At the GGA-PBEsol level, a manganese atom occupying a mercury lattice site (MnHg) in β-HgS (1 out of 16) shows a M_tot per cell of 4.926 μB and a maximum local spin moment of 4.027 μB.
At the vdW-DF-cx level, a bromine atom occupying an oxygen lattice site (BrO) in BiYO3 [R3c, rhombohedral] (doped with 8.33% bromine) shows a M_tot per cell of 1 μB and a maximum local spin moment of 0.558 μB.